Simulation summary

When delta1-MoN is calculated with r2SCAN, the lattice constant a is 2.861 Å, the lattice constant c is 2.842 Å, the density is 9.062 g/cm³, the mean distance to the nearest neighbour is 2.179 Å and the mean distance from Mo to its 6 nearest neighbours is 2.179 Å. As measured, it has a = 2.87, c = 2.81 Å (Bh). As measured, MoN (hexagonal) has a density of 9.2 g/cm³ (298 K).

We ran vdW-DF-cx on HfZrNi2Cu2Al2 (P3m1) (1/1 SL) and found that its density of states within about 0.4 eV of the Fermi level is 0.506 states/eV per atom.

When Pd4AgAuSn2 (P4/mmm) (1/1 SL) is calculated with SCAN, the density of states within about 0.4 eV of the Fermi level is 0.359 states/eV per atom.

When CsNiS2 (R-3m) is calculated with r2SCAN, the net moment is 0.25 μB per atom.

When PtAu3 (R-3m) is calculated with PET-OMAD-S (machine-learned potential), the energy of formation is 0.02 eV per atom.

When Fe4MnCoPt4Ni2 (P4mm) (1 + 1 superlattice) is calculated with r2SCAN, the net moment is 1.78 μB per atom.

We ran HSE06 on CdPbAsP (I212121) (1 + 1 superlattice) and found that its theoretical band gap is 0.00 eV.

We ran HSE06 on Zn4TeSSe2 (I-4) (1 + 1 superlattice) and found that its theoretical band gap is 2.27 eV.

We ran PBEsol on TiFe2Ga (P4/mmm) and found that its density is 7.955 g/cm³, its mean distance to the nearest neighbour is 2.491 Å, its lattice constant a is 2.915 Å, its lattice constant c is 5.634 Å and its mean distance from Ga to its 8 nearest neighbours is 2.487 Å.

When CaGeN (P4/nmm) is calculated with PBEsol, the bulk modulus is 89 GPa.

When Ti6AlSn (P-6m2) (1 + 1 superlattice) is calculated with r2SCAN, the density of states within about 0.4 eV of the Fermi level is 0.971 states/eV per atom.

We ran r2SCAN on CaAu2Sn2 (C2/m) and found that its density is 9.126 g/cm³, its mean distance to the nearest neighbour is 2.838 Å, its lattice constant a is 11.06 Å, its lattice constant b is 4.540 Å, its lattice constant c is 5.201 Å and its β of the conventional cell is 110.7 °.

When La2CoNi (P-3m1) (3/3 SL) is calculated with MVS, the density of states within about 0.4 eV of the Fermi level is 0.896 states/eV per atom.

When BaCaAg (Cmcm) is calculated with r2SCAN, the density of states within about 0.4 eV of the Fermi level is 0.906 states/eV per atom.

We ran PBEsol on K2BiSbS2Te2 (Pm) (1/1 SL) and found that its mean distance from Bi to its 6 nearest neighbours is 2.982 Å and its mean distance from Sb to its 6 nearest neighbours is 2.931 Å.

We ran vdW-DF3-opt1 on tetragonal TiIr and found that its energy of formation is -0.87 eV per atom.